Computed values

Compound & System & Method & Remark & Result \\
\hline
wurtzite AlN with Ti on 4.17% of the cation sites and C on 4.17% of the anion sites & stress-free, one quasi-random Al46Ti2C2N46 cell & DFT (r2SCAN) & the same calculation in r2SCAN+rVV10 missed its lab check & optical permittivity perpendicular to c 4.39; optical permittivity along c 4.73 \\
otherwise H-saturated Si(001)(2×1) & reaction SiHCl3(g) → SiHCl2* + Cl* (dissociative adsorption; SiHCl2 goes to the Si atom and Cl to the Ga atom) at the two atoms of one dimer (bare Si and bare Ga), 2.36 nm² surface cell & rev-vdW-DF2//r²SCAN+rVV10 & r2SCAN+rVV10 missed its lab check on barriers & activation barrier (from the adsorbed state) 0.40 eV; transition-state energy (relative to the separated reactants) -0.01 eV; reverse barrier 1.44 eV; overall barrier (largest rise from any state to a later one) 0.40 eV \\
Al0.25Ga0.75N coherently grown on (0001)-oriented GaN & Ga atom (bonded to 4 N at 1.93 to 1.95 Å; 2.4 Å from the defect's centre; 6.1 Å into the GaN from the interface at the Ga face (0001) of GaN) at interstitial H (charge +1; 5.4 Å into the GaN from the interface at the N face (000-1) of GaN) in a stack & hybrid DFT (HSE06) & one small model of the interface; the alloy is an ordered stand-in & intrinsic-atomic-orbital (IAO) charge of Ga (ground state) 0.87 e \\
bare W(110) slab & reaction Hf(NMe2)4 → Hf(NMe2)3* + NMe2* (Hf(NMe2)4 = tetrakis(dimethylamido)hafnium) at a full inhibitor layer of methanesulfonic acid (bound by MeSO3H → CH3SO3* + ½ H2; 6.1 per nm²), less one molecule per cell,, 1.48 nm² supercell, gas pressure 10 Pa & transition-state theory on rev-vdW-DF2//r²SCAN+rVV10 & not checked against measurements; a lower path may exist; from a constrained structure, not a true saddle; its electronic state is in doubt; the final products' energy is unknown; the inhibitors move aside, over an unknown barrier; with estimated vibrations & log10 of the net rate per site in s⁻¹, ignoring competing reactions (150 °C) -41.8; log10 of the net rate per site in s⁻¹, ignoring competing reactions (250 °C) -35.1; log10 of the net rate per site in s⁻¹, ignoring competing reactions (350 °C) -30.6 \\